DFT results

With PET-MAD-S 1.6 (machine-learned potential), we obtain for CuAuIn4 in I422 a volume of 20.9 Å^3/atom. Calculations on YCoIn2 in Cmcm with SG4 yield a volume of 20.0 Å^3/atom.